1. Ni$_{2}$Ru (Immm): OFR2 density 10.56 g/cm³, states at Fermi level 1.44 per eV per atom